{"formula": "trigonal Mg₃I₅Cl", "sg": "P31m, #157", "xc": "LDA", "remark": "doubtful: it includes the strain energy of another functional's geometry", "mixing energy relative to MgI₂ and MgCl₂ in the P3̄m1 structure [meV per atom]": 18.33}